DFT results

## hexagonal Zr₆Al₂P [No. 189], (101̄0) surface plane, 6.5 Å film
LDA results
mean density of states in a window of roughly ±0.2 eV centred on E_F: 1.476 states/eV per atom

## IrGa2 [P-62m], (10-10) surface, 18.4 Å film
r2SCAN results
mean density of states in a window of roughly ±0.2 eV centred on E_F: 0.337 states/eV per atom

## cubic HfZrMoIr [No. 216], (110) surface plane, 11.5 Å film
TASK results
mean density of states in a window of roughly ±0.2 eV centred on E_F: 0.818 states/eV per atom

## tetragonal Mg₂Y₃Ag [No. 123]
r2SCAN results
mean density of states in a window of roughly ±0.2 eV centred on E_F: 0.894 states/eV per atom

## cubic CaZn [No. 221], (110) surface plane, 10.2 Å film
HSE06 results
mean density of states in a window of roughly ±0.2 eV centred on E_F: 0.689 states/eV per atom

## Sc4ZrAg [P4/mmm], (101) surface, 9.3 Å film
PBEsol results
mean density of states in a window of roughly ±0.2 eV centred on E_F: 1.530 states/eV per atom

## monoclinic MgPd₇Sb₂As₂ [No. 12], (001) surface plane, 15.0 Å film
v2-sregTM results
mean density of states in a window of roughly ±0.2 eV centred on E_F: 0.492 states/eV per atom

## tetragonal YRu₄P₂ [No. 136], (001) surface plane, 5.6 Å film
HSE12s results
mean density of states in a window of roughly ±0.2 eV centred on E_F: 0.658 states/eV per atom

## orthorhombic Pd₆CuAl₂ [No. 69]
HSE12s results
mean density of states in a window of roughly ±0.2 eV centred on E_F: 0.241 states/eV per atom

## rhombohedral RbPdF₆ [No. 166], (112̄0) surface plane, 7.7 Å film
r2SCAN+rVV10 results
mean density of states in a window of roughly ±0.2 eV centred on E_F: 1.441 states/eV per atom

## trigonal SrYZn₂Ga₂ [No. 164]
mBEEF results
mean density of states in a window of roughly ±0.2 eV centred on E_F: 0.373 states/eV per atom

## CaScZnGa [F-43m], (110) surface, 7.3 Å film
r2SCAN+SOC results
mean density of states in a window of roughly ±0.2 eV centred on E_F: 0.573 states/eV per atom